At the optB86b-vdW level, TiAl3-type InPd₃ (space group I4/mmm) shows a density of states within about 0.4 eV of the Fermi level of 0.572 states/eV per atom.
According to PBE0, LiNbO3-type TiZnO₃ has a theoretical widest gap near the Fermi level of 5.427 eV and a theoretical gap between filled and empty levels of 5.427 eV. In experiments on TiZnO3 (R-3), the band gap is 3.1 eV.
According to hybrid DFT (HSE06), a (112̄0) slab of Sn₂SrTe₃ (space group P3̄m1) (11.3 Å thick film) has a surface energy of 0.40 J/m².
At the DFT (r2SCAN) level, a film with its surfaces parallel to the (101) planes of Al₃Fe₂Mn (approximately 8 Å thick, {310} in cubic notation, with gallium replacing the outermost aluminum) (remark: doubtful: the cell isn't fully relaxed) shows a magnetic moment of 0.98 μB per atom.
According to GAM, a (100) slab of InCu₂LaGe (space group P4/nmm) (8.5 Å thick film) has a density of states within about 0.2 eV of the Fermi level of 0.741 states/eV per atom.
According to DFT-PBEsol, a neutral Eu-site vacancy (site 1 of 2) in Eu₂SiS₄ (space group P2₁/m) (supercell size: 28 atoms, reference: pure elements) has a formation energy of 3.45 eV.
According to DFT (r2SCAN), a film with its surfaces parallel to the (110) planes of ZnNiY₂ (ca. 10 Å thick, outermost yttrium exchanged for lutetium) has a density of states within about 0.2 eV of the Fermi level of 0.665 states/eV per atom.
According to hybrid DFT (HSE06), a (110) slab of chalcopyrite GaCuSe₂ (4.0 Å thick film) has a theoretical smallest direct gap of 3.072 eV. In the lab, bulk GaCuSe2 (chalcopyrite, I-42d) shows a band gap of 1.63 eV (298 K).
At the DFT-PBEsol level, a neutral Au-on-Bi antisite defect in Bi₂AuPd₃Sb₆ (space group R3̄) (periodic cell with 48 atoms) shows a density of states within about 0.4 eV of the Fermi level of 0.415 states/eV per atom.
At the BEEF-vdW level, In₂TiZr₃Hf₂ (space group Fmmm) shows a volume of 21.6 Å³ per atom.
According to DFT (LDA), a (110) slab of AgYBaSe₃ (space group Cmcm) (4.0 Å thick film) has an electron affinity of 3.56 eV.
According to BEEF-vdW, a (101̄1) slab of In₂Ni₂Mg₃ (space group R3̄m) (11.5 Å thick film) (remark: doubtful: the cells may differ in a second way, such as a distortion that only some of them made, so their differences needn't come from the stated change) has a work function of 3.66 eV.
According to hybrid DFT (HSE06), a (010) slab of Zn₂Mg₂Se₃Te (space group Cm) (4.2 Å thick film) has a theoretical smallest direct gap of 3.632 eV.
At the MACE-MPA-0 (machine-learned potential) level, a (112̄0) slab of Lu₂O₂Se (space group P6₃/mmc) (5.6 Å thick film) shows a surface energy of 1.17 J/m².
According to DFT (r2SCAN), a Si substitutional on Al in AlCsTe₂ (space group I4/mcm) (1 out of 8) has a net spin moment of the cell of 0.999 μB and a largest spin moment on one atom of 0.154 μB.
At the DFT-PBEsol level, a (100) slab of PtNi₂F₈ (space group C2/m) (9.2 Å thick film) (remark: not the ground state) shows a theoretical band gap of 0.22 eV.
According to DFT (LDA), NbV2Mo3Si2 (space group C2) (remark: doubtful: it includes the strain energy of another functional's geometry) has an energy of mixing from V3Mo3Si2 and Nb3Mo3Si2 in the R32 structure of 29.20 meV/atom.
According to hybrid DFT (HSE06), a (010) slab of Al₂Fe₃ (space group Fdd2) (9.2 Å thick film) has a magnetic moment of 1.61 μB per atom.
At the DFT-PBEsol level, neutral Ti in an interstitial position in Ta₂O₅ (space group Cmmm) (supercell size: 28 atoms, reference: pure elements) shows a formation energy of 0.45 eV.
At the HISS level, an As substitutional on P (10-fold site) in Cu₂RbCs₃P₂ (space group Pm) (1 out of 8) shows a theoretical widest gap near the Fermi level of 1.719 eV and a theoretical gap between filled and empty levels of 1.719 eV.
According to MACE-MPA-0 (machine-learned potential), a neutral Ag-site vacancy (site 1 of 3) in AlAg₅ (space group Cmmm) (supercell size: 36 atoms, chemical potential limit: Ag-rich) has a formation energy of 0.61 eV.
At the MS-B86bl level, Zr₄N (space group Cmce) (remark: doubtful: it includes the strain energy of another functional's geometry) shows a formation energy of -0.73 eV per atom.
According to PET-OMat-S (machine-learned potential), Ag₃Y₅Ca (space group Amm2) has a highest zone-centre vibration of the computed cell of 202.2 cm⁻¹ and an energy of mixing from Ca2Ag and Y2Ag in the P-62m structure of 36.93 meV/atom.
At the optB88-vdW level, an Au substitutional on Pd in Cu3Au-type Cu₃Pd (1 out of 8) shows a density of states within about 0.4 eV of the Fermi level of 0.321 states/eV per atom.